DFT-r2SCAN run on AlFe3Y2 [R-3m, No. 166], (01-15) surface plane finished: γ_surf = 1.47 J/m²
DFT-r2SCAN run on Sn2AgLi2 [I4_1/amd, No. 141], (116) surface plane finished: γ_surf = 0.71 J/m²
DFT-r2SCAN run on MnPaGe [C2/m, No. 12] finished: minimum swap energy ΔE_swap over pairs of unlike atoms = 2.13 eV
DD-r2SCANH with spin-orbit coupling run on AgGa5S8 [F-43m] finished: minimum direct energy gap less the fundamental gap with the dielectric-dependent hybrid DD-r²SCANH = 0.13 eV